First-principles data

We ran DFT-PBEsol on In₃Ga₂Al₃P₈ (space group Cm, monoclinic) and found that its hole effective mass mh* harmonically averaged over directions is 0.246 m0.
We ran r2SCAN+D4 on ordered GaTe₀.₂₅Se₀.₇₅ (space group P3̄m1, trigonal) (P3̄m1 chemical order, 0% hetero-pairs) (remark: doubtful: it includes the strain energy of another functional's geometry) and found that its E_form is -0.59 eV per atom.